First-principles data

## Ge(OH)₂F-OSiH₃ + HF + H₃O⁺ reaction (aqueous, Ge-O cleavage, SiGe oxide cluster model), explicit solvation by 3 extra waters, 1 molar etchant in preassociated form, associative channel
LC-ωPBE-D3(BJ)/SMD//B3LYP-D4 results
remark: this method missed its lab check
Gibbs energy barrier at 25 °C (largest rise from the reactants or any minimum reached first): 43.0 kJ/mol
log10 of the Eyring rate per bond in s⁻¹ (25 °C, 1 mol/L of preassociated etchant): 5.3

## AlN (wurtzite), Si content 6.25% of cation sites, compensating cation vacancies 2.08% of cation sites, (0001) film, +3% biaxial strain, one Al₄₄Si₃N₄₈ SQS
PBEsol results
remark: not checked against measurements
static permittivity perpendicular to c (at fixed strain): 9.02
static permittivity along c (at fixed strain): 10.84